Calculated properties

ordered Zr₀.₅Ti₀.₅B₂ (11-20) surface (P6/mmm, #191), 9.3 Å slab | GAM | mean density of states in a window of roughly ±0.2 eV centred on EF 0.455 states/eV per atom
ScY₃Mg₂, (101)-oriented film, t_film ≈ 14 Å, surface ∥ parent {301}_tet, In replacing the outermost Mg | HSE | mean density of states in a window of roughly ±0.2 eV centred on EF 0.866 states/eV per atom